DFT results

[HISS] PtZnC4N4 [P4_2/mcm]: V/N = 19.5 A^3/atom